O-vacancy defect near the SiO2/Si(001) interface, structure 3, within non-crystalline SiO2, 1.8 Å from interface no. 1; TASK (remark: one site in one model; shallow levels aren't counted); q for all EF within the Si band gap 0.00 e
Si dangling bond (backed by three Si) with added H near the interface of HfO2/SiO2 on Si(001), 0.6 Å deep in Si, interface 1, top SiO2/Si(001) interface; HISS (remark: one site in one model; shallow levels aren't counted; a lower structure may be missing); q for all EF within the Si band gap 0.00 e